rVV10 gives Ti4S2Se5Te [P3m1, #156] (remark: without LO-TO splitting) a top optical phonon of 325 cm-1.
DFT-LDA predicts that CsCl-type iron monosilicide (+2% isotropic strain within the (110) plane) (remark: doubtful) has a mean Fermi velocity of 1.644 10⁵ m/s.
optB88-vdW gives BaSrPb4As4 [P2/m] a lowest optical phonon at the zone centre (negative if imaginary) of 39.60 cm⁻¹.
r²SCAN predicts that La2GeMoO8 [I-4, #82] (+1.6% isotropic strain within the (001) plane) has a lattice constant a of 5.376 Å, a lattice constant c of 11.53 Å, a density of 5.726 g/cm³, a mean distance to the nearest neighbour of 1.903 Å, a shortest distance from Ge to its first shell of neighbours of 1.789 Å and a longest distance from Ge to its first shell of neighbours of 1.789 Å.